Calculated properties

Pt diffusion in bulk Rh; DFT (PBEsol) (remark: the same calculation in r2SCAN missed its lab check); E_m of the Pt–vacancy complex on Rh sites 2.05 eV
SiMe3(NMe2) adsorbed on GaAs(100)-(2×2), ending in As dimers with one H each, coverage 0.78 per nm², intact; RPBE-D3//r2SCAN+rVV10 (remark: not checked against measurements; at best metastable, as a reacted form is lower in r2SCAN+rVV10); adsorption energy (negative if bound) -0.62 eV
AlAs (F-43m), (111)-oriented surface, 19.7 Å slab, with a stepped cut in a cell of 8.03 × 8.03 Å at 60°; r2SCAN meta-GGA (remark: may depend on the slab's thickness; on a k-mesh that may miss the band edges); calculated electronic gap of the slab including its surface bands 0.48 eV
gaseous Ni(dmae)2, name: bis(2-dimethylaminoethoxo)nickel; binary-encounter-Bethe (BEB) theory on Hartree-Fock orbitals with an ωB97M-V threshold (remark: not checked against measurements); total electron-impact ionization cross section at 50 eV 26.2 Å²; total electron-impact ionization cross section at 70 eV 29.1 Å²; total electron-impact ionization cross section at 100 eV 29.5 Å²; total electron-impact ionization cross section at 200 eV 25.1 Å²; total electron-impact ionization cross section at 500 eV 15.6 Å²; total electron-impact ionization cross section at 1000 eV 9.67 Å²
alpha-Al2O3, C_Al-Ge_Al associate, charge 0, C3 symmetry; PBEsol at r2SCAN's lattice; mean separation of the defect's carbon atom from 3 neighbouring oxygen atoms 1.495 Å
m-HfO2 (001) slab in vacuum (P21/c, 2 cation layers), with 2 H2O taken up on each face per 26 Å² cell; PBEsol on r2SCAN+rVV10 geometries (remark: the same calculation in r2SCAN+rVV10 missed its lab check; the bare film is only metastable); mean H2O uptake energy per molecule, relative to the adsorbate-free film (negative if downhill) -1.683 eV
perovskite SrZrO3 with 2 substitutional In_Zr and 1 V_O in 8 formula units, lowest arrangement found, stress-free, space group Pm, pseudocubic axes a ≤ b ≤ c; PBEsol on r2SCAN+rVV10 geometries (remark: not checked against measurements); mean Born effective charge Z*_aa of In 2.22 e; average Z*_bb(In) 3.71 e; average Born effective charge of In along the c axis 3.75 e; mean Born effective charge Z*_aa of O -2.60 e; average Z*_bb(O) -2.68 e; average Born effective charge of O along the c axis -2.68 e
F-43m phase of ZnSe with Cu-for-Zn substitution at 6.25% of the Zn positions (doping level 1.4×10²¹ cm⁻³), periodic array of neutral dopants, at the undoped r2SCAN lattice; r2SCAN meta-GGA (remark: not checked against measurements); SOC-induced change in E_VBM − E_F (undoped host, rigid-band approximation, same hole concentration) 0.102 eV
near-interface Si dangling bond (three N neighbours) with an extra F, Si3N4 on polar-face Al0.25Ga0.75N, 1.0 Å into the amorphous Si3N4 from interface 2, the N face, (000-1), of Al0.25Ga0.75N against Si3N4; HSE06 hybrid DFT (remark: one site in one model; a metastable level; the glass itself may hold the carrier; a lower structure may be missing; the carrier is trapped on other atoms nearby; this method missed its lab check); defect transition level (+1/0) above E_V of Al0.25Ga0.75N 0.80 eV
SiGe (F-43m) with O on 6.25% of the Si sites (1.5×10²¹ cm⁻³), ordered alloy, periodic array of neutral dopants, at the undoped r2SCAN lattice, site symmetry mm2, no spin-orbit coupling; LAK on r2SCAN geometries (remark: not checked against measurements; the host is distorted throughout the cell; another form is close in energy, and other methods may prefer it); change in energy with doping of the lowest level arising from valence band edge splitting -0.305 eV; share of the valence-band-edge spectral weight in the lowest split level 44 %; ΔE on doping of the 2nd-lowest split VBM level 0.038 eV; spectral weight carried by the second-lowest component of the split valence band maximum 28 %; ΔE_VB of the third-lowest split valence band edge level on doping 0.908 eV; spectral weight of the third-lowest split valence-band-edge level 13 %
the aqueous cleavage of the Si-O bond of Si-OH at a corner of the cube Si8O12, whose other corners bear H (a cluster model of SiO2) by OH⁻, 3 further explicit waters, etchant at 1 mol/L, associative path; PBE0-D3(BJ)/SMD//B3LYP-D4 (remark: this method missed its lab check; the change with temperature is unreliable); log10 k (Eyring, per bond, k in s⁻¹, 80 °C, 1 M etchant) 2.5
pristine (110) facet of Ta, ordered monolayer of the sulfonic acid C6H6O3S (R-SO3H → RSO3* + ½ H2, R = phenyl), 5.21 molecules per nm², 2 per cell; rev-vdW-DF2 (remark: this kind of calculation missed its lab check; a packing with broken molecules is lower, so the layer may not last); monolayer thickness (top atom of the uncoated surface to top atom of the molecules, excluding H) 7.3 Å
amorphous indium gallium oxide with an atomic In:Ga ratio of 2:1, O atom (bonded to 1 In and 2 Ga; 3.04 Å from the defect) at an O vacancy holding one H (charge +1; as H on metal; the missing O was bonded to 2 In and 1 Ga; nearest metals Ga at 2.0 Å, In at 2.1 Å, In at 2.2 Å, In at 3.4 Å and In at 3.6 Å); HSE06 on r2SCAN geometries (remark: such values missed their lab check; a learned potential made the glass; includes a lasting rearrangement of the glass); nuclear quadrupole coupling constant C_Q of ¹⁷O 6.36 MHz
In-doped Si3Ge (P-4m2, 3.12% of Ge sites substituted, 3.8×10²⁰ cm⁻³), ordered alloy, periodic array of neutral dopants, at the undoped r2SCAN lattice, no spin-orbit coupling; TASK on r2SCAN geometries (remark: the same calculation in HSE06 missed its lab check); optical effective mass of holes m*_opt 0.318 m_e; plasma energy E_p without background dielectric screening 1.28 eV
restructured bare (001) surface of monoclinic ZrO2 following uptake of 8.4 HCl per nm², 1.07 nm² cell; r2SCAN+rVV10 (remark: a rebuilt layer, which a real surface needn't reach); q_O from Bader analysis before modification, averaged over surface O that will bond to 1 added H -1.27 e; mean atoms-in-molecules (AIM) Bader charge after the modification for surface O having 1 added H in its coordination shell -1.30 e; initial mean bond distance to back-bonded Zr neighbours, intact bonds, for surface O that takes up 1 added H 2.032 Å; average backbond length to Zr after the modification for surface O bound to 1 of the added H (intact backbonds only) 2.137 Å
MoCl5* → MoCl4* + Cl* on Mo(110) precovered with 5.3 CO/nm², 1.12 nm² cell; rev-vdW-DF2 (remark: this method missed its lab check on clean surfaces' barriers; the clean surface's value is doubtful); change in transition-state energy from the clean surface, with both energies relative to the gas 0.81 eV